HfCsF<sub>5</sub> in P4/mmm, #123, element: F, site: F1
functional: BSE on r2SCAN
depth of the F K edge's first peak under the conduction band by the Bethe-Salpeter equation: 3.5 eV
linear dichroism of the F K edge: 3.313 Mb